crystal; space group; method; remark; formation energy per atom [eV per atom]
Nb₂Ni₃Co; #166; PBEsol; -; -0.21
HgAl₂; #225; LAK; doubtful: it includes the strain energy of another functional's geometry; 0.45
BaHgSn; #187; r2SCAN; -; -0.67
Pt₂B; #58; RPA@r2SCAN; -; -0.22